When PdBrCl in Cc (1 + 1 superlattice) is calculated with rev-vdW-DF2, the electron band mass is 0.65 m_e.